Calculated properties

Crystal & Space group & Functional & Result \\
\hline
hexagonal ScHCl₂ & #194 & r2SCAN+rVV10 & ρ 2.89 g cm⁻³; ΔE vs. competing phases -7 meV/atom; atomisation energy per atom 4.20 eV atom⁻¹ \\
monoclinic NaWF₇ & #8 & r²SCAN & ρ 4.49 g cm⁻³; atomisation energy per atom 4.63 eV atom⁻¹ \\